Simulation summary

the reaction Ir(EtCp)(cod)(g) + 15/2 N2H4(g) → Ir(s) + 15 HCN(g) + 18 H2(g), cod: 1,5-cyclooctadiene by CCSD(T) with measured sublimation enthalpies → ΔH_rxn(298 K) 11.45 eV
the reaction Rh(acac)(cod)(g) + 3/4 CH3CH2OH(g) → Rh(s) + 7/4 CH2CO(g) + 5 C2H4(g) + CO(g), acac: acetylacetonate, cod: 1,5-cyclooctadiene by ωB97M(2) with measured sublimation enthalpies (remark: the same calculation in ωB97M-V missed its lab check) → ΔH_rxn(298 K) 5.69 eV